[PBEsol] Ga4P3N (#215) (remark: doubtful: it includes the strain energy of another functional's geometry): E_mix (ref. GaN and GaP, both F-43m) = 151.4 meV atom⁻¹